Computed values

We ran r2SCAN on Mg replacing Ga next to H at an interstitial site in zinc-blende gallium(III) arsenide (charge 0, atom: Mg with 1 H at 1.93 Å and 3 As at 2.48 to 2.51 Å, part of the defect) and found that its QTAIM atomic charge of Mg in the ground state is 1.52 e. We ran r2SCAN+rVV10 on single Mg atom on freestanding 1H-WSe2 monolayer with two adjacent Se vacancies in the top Se layer (adsorption from the upper side, relaxed) and found that its net atomic charge of Mg from Bader analysis is 1.51 e, its Hirshfeld spin moment of Mg is 0.12 μ_B, its total magnetization is 2 μ_B and its nearest-neighbor Mg–W distance is 2.79 angstrom. When Mg replacing Sc next to Zr replacing Sc in cubic scandium(III) oxide (Ia-3) (charge 0, on the Sc site with 6 O at 2.12 Å and the Sc site with 6 O at 2.08 to 2.16 Å, atom: Mg with 6 O at 2.09 to 2.17 Å, part of the defect) is calculated with r2SCAN, the QTAIM atomic charge of Mg in the ground state is 1.70 e. When Mg_Ru in a-Ru50Ti50 (site average) is calculated with r2SCAN (remark: a learned potential made the glass), the net atomic charge of Mg from Bader analysis is 1.49 e, the atomic volume of Mg from Bader analysis is 5.6 Å^3, the magnetic moment of Mg is 0 μ_B and the first-neighbour distance of the Mg atom is 2.57 angstrom. When interstitial Mg (Mg_{i}) diffusion in ditungsten nitride (I4_1/amd) is calculated with r2SCAN, the Bader charge on Mg at the saddle point is 1.55 e, the transition-state magnesium magnetic moment is 0 μ_B, the saddle-point relaxation volume is 20.3 Å^3, the minimum Mg-N distance at the transition state is 2.08 angstrom and the minimum Mg-W distance at the transition state is 2.24 angstrom.